Computed values

rVV10 gives ordered PbS0.5Se0.5 [R3m] (remark: doubtful) an electron effective mass m* of 0.30 m₀. MS-B86bl predicts that SnPtO4 [P2/m] (remark: doubtful: the gap is so narrow that the bands may be inverted) has an electron effective mass m* of 1.70 m₀. GLLB-SC gives Sc2In2Al3N7 [Cm] an electron effective mass m* of 0.92 m₀. DFT-PBEsol gives Au4CdHgBr8 [Amm2] (remark: doubtful: it relaxed to a cell whose proportions differ from the given one's by over 8%) an electron effective mass m* of 0.36 m₀.